At the r2SCAN+rVV10 level, tetrakis(dimethylamido)zirconium adsorbed on a full inhibitor layer of acetylacetone (enol) (bound by Hacac + OH* → C5H7O2* + H2O; 3.0 per nm²) on hydroxylated monoclinic ZrO2(-111), with 4.5 bridging OH per nm² (1.33 nm² cell) shows a shortest Zr–H distance between the molecule and an inhibitor (Zr in the molecule, H in the inhibitor) of 3.10 angstrom, a Zr height of the precursor above the pristine layer's top heavy atom of 3.1 angstrom and a total Bader charge of the adsorbed molecule of 0.02 e.
According to r2SCAN+rVV10, ZrCl4 adsorbed on a full inhibitor layer of butanethiol (bound by BuSH → C4H9S* + ½ H2; 6.1 per nm²) on bare W(110) (1.48 nm² cell) has a shortest Zr–H distance between the molecule and an inhibitor (Zr in the molecule, H in the inhibitor) of 2.96 angstrom, a Zr height of the precursor above the pristine layer's top heavy atom of 3.6 angstrom and a total Bader charge of the adsorbed molecule of -0.17 e.